La3AlO6 (Cmc2_1, #36), point defect Mg_La, 8b (0.19 0.39 0.04), allowed μi giving the lowest defect E_form | r²SCAN with HSE06 band edges (remark: further charges may be stable) | formation energy (charge +1, Fermi level at VBM): 0.89 eV | formation energy (charge 0, Fermi level at VBM): 2.42 eV | formation energy (charge -1, Fermi level at VBM): 3.59 eV
C6H4Ag2N2O5 (P21/c), Ag vacancy, site 4e at 0.02 0.11 0.47, in equilibrium with the phases into which the crystal would decompose | r²SCAN+rVV10 with HSE06 band edges (remark: further charges may be stable) | formation energy (charge -1, Fermi level at VBM): 2.05 eV
CuSi2P3 (Cc, #9), point defect Si_P, 4a (0.12, 0.25, 0.88), allowed μi giving the lowest defect ΔHf | r²SCAN with HSE06 band edges | formation energy (charge 0, Fermi level at VBM): 0.93 eV | formation energy (charge -1, Fermi level at VBM): 0.98 eV
Cu6As4S9 (P1, #1), point defect Se_As, 1a (0.87, 0.29, 0.37), allowed μi giving the lowest defect ΔHf | r²SCAN with HSE06 band edges (remark: further charges may be stable) | formation energy (charge 0, Fermi level at VBM): 1.64 eV | formation energy (charge -1, Fermi level at VBM): 1.74 eV